Computed values

4H-SiC (space group P63mc), Sc on C's site, 4H polytype, hexagonal (h) C site, charge +3, 2 unpaired electrons, Sc relaxed off the site, like an interstitial beside a vacancy / DFT-r2SCAN / d(Sc–C) for the 3rd–4th closest C atoms among the neighbours of Sc and of its original site 2.44 angstrom / stretching constant k(Sc–C) for the 3rd–4th nearest C among atoms neighboring Sc or its starting site 2.2 eV/Å² / Sc–Si distance (4th to 5th nearest Si among the neighbors of Sc and of its initial site) 2.48 angstrom / Sc–Si bond-stretching force constant (4th to 5th closest Si atoms among the neighbours of Sc and of its original site) 8.2 eV/Å² / d(Sc–Si) for the 6th closest Si atom among the neighbours of Sc and of its initial site 3.31 angstrom / longitudinal spring constant between scandium and its 6th nearest silicon atom among the neighbors of its relaxed and initial positions -0.5 eV/Å²